Computed values

Ga2AlInO6 (R3, no. 146) / PBE+D3 / ΔEf -2.06 eV per atom
HfPdSi (Pnma, no. 62) / MACE-MPA-0 (machine-learned potential) / ΔEf -0.96 eV per atom
TiTaO4 (I-4m2, no. 119) / MACE-MPA-0 (machine-learned potential) / ΔEf -3.04 eV per atom
Ta2PdS6 (C2/m, no. 12) / DFT-PBE (remark: doubtful: it includes the strain energy of another functional's geometry) / ΔEf -0.87 eV per atom
1T-titanium ditelluride (P-3m1, no. 164), two-dimensional crystal, 1-layer / DFT (LDA) / ΔEf -0.63 eV per atom
In2GaAs3 (P3m1) / DFT (LDA) (remark: doubtful: it includes the strain energy of another functional's geometry) / ΔEf -0.21 eV per atom
Be2CdZnSe4 (Cm) / PET-OMat-S (machine-learned potential) / ΔEf -0.69 eV per atom
Na2LiSn (P63/mmc, no. 194) / DFT-PBE / ΔEf -0.17 eV per atom
HfZr3TiN5 (R3m, no. 160) / DFT (LDA) / ΔEf -2.12 eV per atom
Ca3MgF8 (Pm-3m, no. 221) / r2SCAN+D4 (remark: doubtful: it includes the strain energy of another functional's geometry) / ΔEf -4.11 eV per atom
Y3InP4 (Pm-3m, no. 221) / DFT-r2SCAN (remark: doubtful) / ΔEf -1.37 eV per atom
CdSnO3 (C2/m) / DFT-PBE (remark: doubtful: it includes the strain energy of another functional's geometry) / ΔEf -1.36 eV per atom
Zn2SnSiO6 (Cm, no. 8) / DFT-PBE / ΔEf -1.69 eV per atom
SnSiO4 (Pnc2, no. 30) / PBE+D3 (remark: doubtful: it includes the strain energy of another functional's geometry) / ΔEf -1.91 eV per atom
Pb5Sn2S4Se3 (Imm2, no. 44) / r2SCAN+rVV10 / ΔEf -0.63 eV per atom
Pd2SiGe (Pmc21) / WC / ΔEf -0.52 eV per atom
BaSrBi3Sb3 (P-4m2, no. 115) / MACE-MPA-0 (machine-learned potential) / ΔEf -0.44 eV per atom
Ni3Sn2Sb2 (C2/m) / PET-OMat-S (machine-learned potential) / ΔEf -0.20 eV per atom
TiSn3S4Te4 (C2/m, no. 12) / PET-OMAD-S (machine-learned potential) / ΔEf -0.44 eV per atom
MgSn2Zn9O12 (P31m, no. 157) / DFT-PBEsol / ΔEf -1.46 eV per atom
PtCuGaAs (P3m1) / DFT-PBEsol / ΔEf -0.27 eV per atom
PdNi3 (Pmmm) / SevenNet-0 (machine-learned potential) / ΔEf 0.07 eV per atom
InGaS3 (R32) / PBE+D4 (remark: doubtful: it includes the strain energy of another functional's geometry) / ΔEf -0.68 eV per atom
GaAlNP (R3m) / DFT (LDA) / ΔEf -0.54 eV per atom
Hf2SnS2Se4 (Cm, no. 8) / AM05 (remark: doubtful: it includes the strain energy of another functional's geometry) / ΔEf -1.07 eV per atom
PdSe2 (palladium diselenide) (Pa-3, no. 205) / DFT-r2SCAN / ΔEf -0.29 eV per atom
CaSn3S4 (Pm-3m, no. 221) / DFT-PBE / ΔEf -0.86 eV per atom
SiGe3 (Cmcm, no. 63) / DFT (LDA) / ΔEf 0.01 eV per atom
Zn3CdSe4 (P-43m, no. 215) / optB88-vdW (remark: doubtful: it includes the strain energy of another functional's geometry) / ΔEf -0.68 eV per atom
YAgAu3In (R3m, no. 160) / DFT-PBEsol (remark: doubtful: it includes the strain energy of another functional's geometry) / ΔEf -0.44 eV per atom
rock-salt ZrN (Fm-3m) / DFT-PBE (remark: doubtful: it includes the strain energy of another functional's geometry) / ΔEf -1.77 eV per atom [observed: formation enthalpy -87 kcal/mol (298 K)]
Cd2Zn3S4Se (R3m, no. 160) / DFT-PBEsol / ΔEf -0.69 eV per atom